DFT results

[GGA-PBEsol] TiInNi2O6 [R3]: E_f = -1.67 eV atom⁻¹